When a free-standing (101) slab of tetragonal (P42/nmc) Hf₀.₅Zr₀.₅O₂ with 5 cation layers (Miller indices referred to a 3.6 × 3.6 × 5.2 Å cell, alternating Hf and Zr planes, 3 HCl adsorbed per 45 Å² cell on each surface) is calculated with one-shot HSE06 on r2SCAN+rVV10 orbitals and geometries (remark: this method missed its lab check; it may have no barrier to the lower form; sensitive to the arrangement of H; only metastable; the k-mesh can miss a band edge), the ionisation potential from the bulk valence band maximum at the higher-vacuum-level face is 9.62 eV and the IE from the bulk valence band edge (lower-E_vac face) is 9.25 eV.
When a vacuum-separated ZrO₂ (001) slab containing 6 cation planes and constructed from the non-centrosymmetric orthorhombic structure (space group Pca2_1) (polar axis c, with 2 × (OH⁻ added on the positive face and H⁺ added on the negative face) per 27 Å² cell, faces named by its polarization as cut) is calculated with HSE06 on r2SCAN+rVV10 geometries (remark: not checked against measurements; the film left that phase as it relaxed, and what it became depends on the search; sensitive to the arrangement of H; the k-mesh can miss a band edge), the ionization energy at the positive polar face is 7.91 eV, the IP on the negative side of the polarization is 7.91 eV, the EA (positive polar face) is 2.55 eV, the EA of the negatively polarized surface is 2.55 eV and the calculated band gap (counting any surface states) is 5.36 eV.
When a free-standing (101) film of 5 cation layers cut from tetragonal (P42/nmc) HfO2 (indexed on a 3.6 × 3.6 × 5.2 Å cell, with 4 H2O taken up on each face per 45 Å² cell) is calculated with r2SCAN+rVV10 (remark: not checked against measurements; it may have no barrier to the lower form; some molecules are loosely bound and turn easily; sensitive to the arrangement of H; only metastable; the k-mesh can miss a band edge), the ionisation energy on the higher-vacuum-level side is 5.90 eV, the surface ionization potential on the side where the vacuum level lies lower is 5.66 eV, the electron affinity of the surface with the higher vacuum level is 1.20 eV, the E_EA on the low-vacuum-level side of the slab is 0.96 eV and the calculated band gap (counting any surface states) is 4.71 eV.
When an isolated ZnO(112̄0) slab of 10 cation planes built from the P6_3mc wurtzite phase (in-plane lattice: relaxed, reference area: as cut, surfaces: bare) is calculated with r2SCAN+rVV10 (remark: the same calculation in HSE06 missed its lab check; the k-mesh can miss a band edge), the ionisation energy I from bulk E_v (mean of top and bottom faces) is 6.25 eV.